Calculated properties

formula	system	method	remark	result
α-cristobalite SiO₂(101) with a single-silanol surface concentration of 4.9 × 10¹⁴ cm⁻²	reaction O-InMe2* + H2O2 → O-InMe(OMe)* + H2O (oxidant's insertion; following O-H* + InMe3 → O-InMe2* + CH4; the grafted In is bonded to one O and one OH of the surface), slab area 1.63 nm² per cell	transition-state theory on HSE06-D3(BJ)//r2SCAN+rVV10 with a CCSD(T) cluster correction	not checked against measurements; a higher saddle may lie on the way; other bonds change too	log10 of the pseudo-first-order rate constant (s⁻¹) for reaction of a free site with the gas at 1 Torr and 100 °C -6.0; log10 of the pseudo-first-order rate constant (s⁻¹) for reaction of a free site with the gas at 1 Torr and 200 °C -4.4; log10 of the pseudo-first-order rate constant (s⁻¹) for reaction of a free site with the gas at 1 Torr and 300 °C -3.4; log10 of the pseudo-first-order rate constant (s⁻¹) for reaction of a free site with the gas at 1 Torr and 400 °C -2.6; log10(k/s⁻¹) from the adsorbed state at 100 °C -4.4; log10(k/s⁻¹) from the adsorbed state at 200 °C -0.6
LiF(100)	ligand transfer F* + SOCl2 → Cl* + SOFCl, which hands Cl to a top Li atom (originally bonded to 5 F), 1.18 nm² cell	transition-state theory on RPBE//r2SCAN+rVV10	r2SCAN+rVV10 missed its lab check on barriers; a lower path may exist	log10 of the rate of passing over the activation barrier in s⁻¹ per available site, gas reactant at 1 Torr, 150 °C -16.0; log10 of the rate of passing over the activation barrier in s⁻¹ per available site, gas reactant at 1 Torr, 250 °C -12.9; log10 of the rate of passing over the activation barrier in s⁻¹ per available site, gas reactant at 1 Torr, 350 °C -10.7